Calculated properties

1. single W adatom on Cu(100) with Ni in a quarter of its top layer: transition-state theory on PBEsol with r2SCAN+rVV10's prefactor (remark: not checked against measurements; functionals disagree on its spin; the added element's arrangement is assumed) hopping rate per path in the easiest direction at 25 °C 3.7e-12 s⁻¹, hopping rate per path in the easiest direction at 100 °C 2.5e-07 s⁻¹, hopping rate per path in the easiest direction at 250 °C 0.079 s⁻¹, hopping rate per path in the easiest direction at 400 °C 89 s⁻¹
2. bixbyite In2O3 in Ia-3, La on In's site, C2-symmetric In site, charge +2: PBEsol La–O distance to the 2 nearest O neighbors 2.31 Å, interatomic distance r(La–O) to the 3rd through 4th closest O atoms 2.32 Å, distance from La to each of its 5th through 6th closest O neighbors 2.34 Å
3. monoclinic gallium(III) oxide, substitutional Ti impurity at the Ga site paired with the H interstitial, charge +1, spin 1/2, on the Ga site with 6 O at a mean 2.00 Å, about C1 symmetry, nucleus: Ga with 6 O at 1.92 to 2.13 Å, 3.19 Å from the atom with the most spin: HSE06 ⁶⁹Ga quadrupolar coupling constant CQ 19.4 MHz, ηQ 0.19, spin-up minus spin-down electron count in the atom's Voronoi cell 0.003 electrons, Ns↑ − Ns↓ in the atom's PAW sphere 0.003 electrons, p-projected spin magnetization within the atom's PAW sphere 0.001 electrons
4. ordered Mg0.125Zn0.875Se in No. 216, substitutional Cu impurity at the Mg site, an ordered alloy: DD-RSH-CAM (remark: this method missed its lab check on levels) zero-phonon line (ZPL) for electron capture at q = 0 1.30 eV, E_rel (e⁻ capture at q = 0) 0.20 eV, average vibrational quantum for electron capture by a centre of charge 0 25 meV, lower bound on the Huang–Rhys factor S for electron capture in charge state 0 7.9, classical energy barrier to non-radiative electron capture by the defect in charge state 0 1.54 eV, PL band maximum ħω_max for radiative capture of a CBM electron in charge state 0 1.10 eV
5. hexagonal lanthana, substitutional N impurity at the O site, net spin 1 μB at charge +6 and 0 μB at charge +5, in a metastable form at charge +5: DD-r2SCAN (remark: it has rearranged away from the named sites; one charge is never the lowest (negative U); an unsure charge correction; from an extrapolated curve; such barriers missed their lab check, and real ones can be far lower) classical electron capture barrier at charge +6 from the configuration coordinate diagram 2.46 eV, Marcus barrier for electron capture in charge state +6 1.88 eV
6. amorphous form of ZrF4, ligand transfer F* + SiHCl(CH3)2 → Cl* + SiHF(CH3)2, which hands Cl to a top Zr atom (originally bonded to 6 F), 1.39 nm² cell: transition-state theory on HSE06-D3(BJ)//r2SCAN+rVV10 (remark: r2SCAN+rVV10 missed its lab check on barriers; one site of one small amorphous model) common logarithm of the reaction frequency per free site in s⁻¹ at 150 °C, gas supplied at 1 Torr -1.4, common logarithm of the reaction frequency per free site in s⁻¹ at 250 °C, gas supplied at 1 Torr -1.1, common logarithm of the reaction frequency per free site in s⁻¹ at 350 °C, gas supplied at 1 Torr -0.9, log10 of the first-order rate constant in s⁻¹ for reaction of the adsorbed reactant at 150 °C 2.5, log10 of the first-order rate constant in s⁻¹ for reaction of the adsorbed reactant at 250 °C 4.3, log10 of the first-order rate constant in s⁻¹ for reaction of the adsorbed reactant at 350 °C 5.6
7. amorphous-phase Al2O3 with a clean, unfunctionalized surface, etch step *AlF + HF(g) → *AlF-F + H (on 1 O) (HF splitting its H-F bond; once the site has reacted with 1 HF), at a site with one Al that starts bonded to F at 1.66, O at 1.71, O at 1.79 and O at 1.83 Å, 1.11 nm² cell: r2SCAN+rVV10 (remark: one patch of a glass that a learned potential made) new Al-F bond length in the product 1.75 Å
8. gas-phase reaction Pt(CH3)2(COD) + SiH2Cl2 → PtH(CH3)(COD) + SiHCl2CH3, cod: 1,5-cyclooctadiene: ωB97X-D3(BJ) TS entropy at 298 K and 1 bar relative to separated reactants (singlet pathway, step 1 of 2) -190.9 J/(mol K), zero-point part of the activation enthalpy with respect to the separated reactants in step 1 of the 2-step singlet mechanism 6.4 kJ/mol
9. gas-phase protolysis Pt(MeCp)(CH3)3 + CH3CH2OH → Pt(CH3CH2O)(CH3)3 + MeCpH, MeCpH: 1-methylcyclopentadiene: r2SCAN-D4//ωB97X-D3(BJ) (remark: the same calculation in ωB97M-V missed its lab check on activation energies; the saddle lies below the separated products) enthalpy of activation at 298 K (singlet pathway, from separated reactants) 51.7 kJ/mol
10. zinc blende ZnO with Mn on 4.17% of the cation sites, stress-free, one quasi-random Zn46Mn2O48 cell: HSE06 on r2SCAN+rVV10 geometries (remark: not checked against measurements) VBM position with the wurtzite VBM as zero, anion-aligned -0.02 eV, CBM relative to wurtzite CBM (aligned at the anions) -0.11 eV
11. the reaction Si2H6* → SiH3SiH2* + H* on Si-terminated tetragonal MoSi2(112) precovered with 3.6 (Cp) per nm², 1.65 nm² cell: RPBE//rev-vdW-DF2 (remark: the layer rearranges into a higher form than its reference, and a lower one may exist; the search may have missed a lower arrangement of the layer; the clean surface's cell may differ in width; it binds differently on the clean surface) ΔEa,app (covered − clean), with gas-phase reference states 1.15 eV
12. tetragonal STO in No. 140, substitutional Ag impurity at the Ti site, charge -1, spin 1, about C1 symmetry, nucleus: Ti with 6 O at 1.88 to 2.05 Å, 3.93 Å from the atom with the most spin, mean of 2 alike: PBEsol on HSE06 geometries (remark: some of the distortion may be the host's own) spin-up minus spin-down electron count in the atom's Voronoi cell 0.023 electrons
13. zinc-blende ZnS in No. 216, S antisite on the Zn site, charge 0, atom: S with 3 Zn at 2.25 Å, 3.2 Å from the defect: PBEsol ΔSCF on r2SCAN geometries (remark: such values missed their lab check, which had only other elements) change in sulfur 2p binding energy from its perfect-crystal value -0.92 eV
14. gas-phase EI fragmentation pathway TiF4(AsH3) + e⁻ → TiF3(AsH3) + F⁺ + 2e⁻: CCSD(T)//ωB97X-D3(BJ) (remark: not checked against measurements; some of this molecule's thresholds have a large triples correction) thermochemical threshold at 0 K 22.93 eV
15. amorphous InGaZnO_x (In/Ga/Zn molar ratio 4/1/1), In atom (bonded to 6 O; 3.91 Å from the defect) at an O vacancy holding one H (charge -1; as H on metal; the missing O was bonded to 2 In, 1 Ga and 1 Zn; nearest metals In at 1.7 Å, Ga at 1.8 Å, Zn at 2.3 Å, In at 2.5 Å and Zn at 3.8 Å): LAK on r2SCAN geometries (remark: such values missed their lab check, which had only other elements; a learned potential made the glass; metals trap two of the electrons, and in HSE06 such forms are almost never as stable as charge +1) ¹¹⁵In quadrupole coupling C_Q (eQV_zz/h) -90 MHz
16. bilayer GaSe-structure Ga2SSe in AbbA CbbC stacking with Se faces meeting at the interface (S-Ga-Ga-Se below, Se-Ga-Ga-S above), sites lettered from the bottom, anions in capitals: LDA (remark: not checked against measurements) Ev vs. top-surface vacuum level -5.930 eV, conduction band edge with respect to the vacuum level above the slab -4.189 eV